crystal	symmetry	system	theory	remark	result
reaction Ru(C2H5)Cp(CO)2* + O* → Ru(C2H4)Cp(CO)2* + OH* on Ru(10-15)	-	-	rev-vdW-DF2	this method missed its lab check	activation barrier from the separately adsorbed reactants 2.08 eV
In-Ga-Zn oxide (amorphous, 1:3:6 metal atomic ratio)	-	O atom (neighbours Zn at 1.93 Å (which has 4 O), Zn at 2.02 Å (5 O), Zn at 2.05 Å (4 O), In at 2.12 Å (5 O)), pristine, quenched model 3, 1 eV broadening, energies calibrated against the measured ZnO peak	LAK with a full core hole on r2SCAN geometries	such values missed their lab check; a learned potential made the glass	onset of the O K-edge absorption (where the cross-section reaches 0.25 Mb) 531.81 eV; centroid of the O K-edge absorption (over 528 to 548 eV) 538.71 eV; peak energy of the O K-edge absorption (1st of 3 peaks) 534.3 eV; peak energy of the O K-edge absorption (2nd of 3 peaks) 538.3 eV; peak energy of the O K-edge absorption (3rd of 3 peaks) 541.4 eV
zinc-blende InP	F-43m	interstitial P, in its lowest form at each charge	DD-r2SCAN	-	lowest principal value of the elastic dipole (positive if it expands the crystal) (charge 0) 5.8 eV; middle principal value of the elastic dipole (positive if it expands the crystal) (charge 0) 8.8 eV; highest principal value of the elastic dipole (positive if it expands the crystal) (charge 0) 16.6 eV
hydroxylated wz-ZnO(0001) (5.6 μ-OH nm⁻²)	-	surface Zn atom (bonded to 3 O, and to O of the adsorbate; 1.3 Å below the adsorbate-free surface's top heavy atom) beside intact adsorbed MeOH, surface concentration Γ = 0.92 nm⁻²	r2SCAN on r2SCAN+rVV10 geometries	the slab has an unscreened polarization field; a bond of the surface opens	Bader charge of Zn (ground state) 1.29 e; Bader charge of Zn (with the core hole, counting its charge) 1.87 e